DFT results

PET-OMAD-S (machine-learned potential) gives tetragonal Zn6InMg3Ca2 (I4mm) (remark: doubtful: the cell and its end members may not have kept one structure) an energy of mixing ΔE_mix (reference states: CaMg2Zn3 and CaIn2Zn3, both in space group P4/mmm) of -5.957 meV per atom.